Compound & System & Theory & Remark & ΔVL on adsorption with respect to the adsorbate-free substrate [eV] \\
\hline
amorphous SiO2 surface with OH at an areal density of 4.1 nm⁻² & reacted CH2 (turned into CH3 (with H from the slab, on O)), coverage 0.69 × 10¹⁴ cm⁻² & r2SCAN on r2SCAN+rVV10 geometries & one small patch, and a learned potential made the glass; the surface is metastable, as it has a lower form; other products may be lower & -0.03 \\